Calculated properties

Q: What does binary-encounter-Bethe (BEB) theory on G0W0 levels//ωB97X-D3(BJ) give for gaseous GeMeI2 (name: diiodo(methyl)germanium) (remark: this method missed its lab check)?
A: The maximum total ionisation cross section by electron impact is 18.4 Å².

Q: What does binary-encounter-Bethe (BEB) theory on G0W0 levels//ωB97X-D3(BJ) give for gaseous SiCl2(PH3) (name: dichloro(phosphine)silicon) (remark: this method missed its lab check)?
A: The maximum total ionisation cross section by electron impact is 16.0 Å².

Task: estimate the binary-encounter-Bethe (BEB) theory on G0W0 levels//ωB97X-D3(BJ) result for gaseous CoCp2 (name: bis(cyclopentadienyl)cobalt) (remark: not checked against measurements; a ground state's spin is unsure).
Answer: maximum total ionisation cross section by electron impact 29.0 Å² and electron energy E$_{max}$ at peak ionization cross section 76 eV

Task: estimate the binary-encounter-Bethe (BEB) theory on G0W0 levels//ωB97X-D3(BJ) result for gaseous ScH (name: scandium monohydride) (remark: not checked against measurements; a ground state's spin is unsure; spin-contaminated).
Answer: maximum total ionisation cross section by electron impact 6.16 Å² and electron energy E$_{max}$ at peak ionization cross section 50 eV

Q: What does binary-encounter-Bethe (BEB) theory on G0W0 levels//ωB97X-D3(BJ) give for gaseous B(CH2Ph)Cl2 (name: (benzyl)dichloroborane) (remark: this method missed its lab check)?
A: The maximum total ionisation cross section by electron impact is 25.1 Å².

Q: What does binary-encounter-Bethe (BEB) theory on G0W0 levels//ωB97X-D3(BJ) give for gaseous AsS2 (name: arsenic disulfide) (remark: this method missed its lab check)?
A: The maximum total ionisation cross section by electron impact is 11.9 Å².

Q: What does binary-encounter-Bethe (BEB) theory on Hartree-Fock orbitals with an ωB97M-V threshold give for gaseous Al(tBu)2 (name: bis(tert-butyl)aluminium) (remark: this method missed its lab check)?
A: The maximum total ionisation cross section by electron impact is 25.1 Å².

Q: What does binary-encounter-Bethe (BEB) theory on G0W0 levels//ωB97X-D3(BJ) give for gaseous CaI2 (name: calcium diiodide) (remark: this method missed its lab check)?
A: The maximum total ionisation cross section by electron impact is 15.6 Å².

Task: estimate the binary-encounter-Bethe (BEB) theory on G0W0 levels//ωB97X-D3(BJ) result for gaseous Ga(NEtMe)3 (name: tris(ethylmethylamido)gallium) (remark: this method missed its lab check).
Answer: maximum total ionisation cross section by electron impact 38.0 Å²

Q: What does binary-encounter-Bethe (BEB) theory on G0W0 levels//ωB97X-D3(BJ) give for gaseous CF3CH2I (name: 1,1,1-trifluoro-2-iodoethane) (remark: this method missed its lab check)?
A: The maximum total ionisation cross section by electron impact is 12.1 Å².

Q: What does binary-encounter-Bethe (BEB) theory on G0W0 levels//ωB97X-D3(BJ) give for gaseous SrBr (name: strontium monobromide) (remark: this method missed its lab check)?
A: The maximum total ionisation cross section by electron impact is 10.6 Å².

Task: estimate the binary-encounter-Bethe (BEB) theory on G0W0 levels//ωB97X-D3(BJ) result for gaseous Ru(EtCp)(CO)2 (name: dicarbonyl(ethylcyclopentadienyl)ruthenium) (remark: not checked against measurements).
Answer: maximum total ionisation cross section by electron impact 29.9 Å² and electron energy E$_{max}$ at peak ionization cross section 77 eV